Calculated properties

At the PBE+D3(BJ) level, MoSeTe [P63mc] shows a lattice parameter a of 3.380 Å, a unit-cell parameter c of 13.14 Å, a calculated density of 7.725 g/cm3, a mean nearest-neighbour (NN) spacing of 2.593 Å, a shortest Mo–neighbor distance in the first coordination shell of 2.536 Å and a maximum first-shell bond length around molybdenum of 2.706 Å. According to MACE-MPA-0 (machine-learned potential), Mn2AlP2 [Cmmm] (remark: doubtful: it relaxed to a cell whose proportions differ from the given one's by over 8%) has a lowest optical phonon frequency at Γ (imaginary shown as negative) of -129.4 cm^-1. According to PBE0@PBE, SnSiO4 [C2] has a calculated electronic band gap of 5.43 eV. According to DFT-PBE, CrFe2V2Si3 [Ibam] has an atomic volume of 12.1 Å³ per atom.